First-principles data

When a C atom (in C6H19N3Sb; bonded to 3 H and N; C-N 1.45 Å; one of 4 alike) of reacted Sb(NMe2)3 (turned into C6H19N3Sb (with H from the slab, on O)) on α-cristobalite SiO2(101) with 4.9 single silanols per nm² (coverage 0.61 per nm²) is calculated with PBEsol ΔSCF on r2SCAN+rVV10 geometries (remark: not checked against measurements; other products may be lower; less sure, as electrons probably drifted into a level that the hole pulls down), the core-level C 1s binding-energy shift (relative to C bonded to 3 H and N in gaseous Sb(NMe2)3) is 0.33 eV.